Q: What does DFT-PBE give for Al4Sb3As in P-43m, #215 (remark: doubtful: the k-mesh, or the interpolation on it, may be too coarse)?
A: The static dielectric constant is 13.5.

Q: What does DFT-PBE give for MgSiO3 in R32, #155?
A: The static dielectric constant is 11.2.
Experiment gives MgSiO3 (phase not stated) a static permittivity of 6 (ceramic, at 1 MHz).

Q: What does DFT (LDA) give for CsKCl2 in P4/mmm, #123?
A: The static dielectric constant is 12.3.

Q: What does DFT-PBE give for Na3LiBr2Cl2 in Cmm2, #35?
A: The static dielectric constant is 4.2.

Q: What does DFT (LDA) give for Ba2ZrTiO6 in Fm-3m, #225?
A: The static dielectric constant is 76.5.

Task: estimate the DFT-PBEsol result for zinc-blende AlP in F-43m, #216.
Answer: static dielectric constant 10.5
As measured, it has a static permittivity of 9.8 (300 K).

Q: What does DFT-PBEsol give for Hf2ZrSnO8 in P1?
A: The static dielectric constant is 18.6.

Q: What does DFT-PBEsol give for Sc2AlGaO6 in R3?
A: The static dielectric constant is 16.4.

Task: estimate the DFT-PBE result for Al4As3P in P-43m, #215.
Answer: static dielectric constant 11.3

Task: estimate the DFT-PBE result for GaAl4AsSb4 in P1, #1 (remark: doubtful: it relaxed to a cell whose proportions differ from the given one's by over 8%).
Answer: static dielectric constant 14.8

Task: estimate the PBE+D3(BJ) result for SnZnTe2 in R3m, #160 (remark: doubtful).
Answer: static dielectric constant 17.5

Task: estimate the DFT-PBEsol result for Ga2PAs in Pmc21 (remark: doubtful).
Answer: static dielectric constant 13.6

Q: What does PBE+D3(BJ) give for CdI2-type MgI2?
A: The static dielectric constant is 7.5.

Task: estimate the DFT-PBEsol result for MgZnSe2 in P-4m2, #115.
Answer: static dielectric constant 8.7

Task: estimate the DFT-r2SCAN result for Ca2ZnN2 in I4/mmm, #139.
Answer: static dielectric constant 14.1

Task: estimate the DFT-PBE result for K2AgGaF6 in Fm-3m.
Answer: static dielectric constant 18.7